Simulation summary

rSCAN gives Cs2SeTeS (Cc) (remark: doubtful: it includes the strain energy of another functional's geometry) an energy of mixing from Cs2SeS2 and Cs2SeTe2 in the Cmc21 structure of 20.39 meV/atom. HSE06 predicts that Cs4Se2Te3S (P1) has an energy of mixing from Cs2SeS2 and Cs2SeTe2 in the Cmc21 structure of 10.72 meV/atom.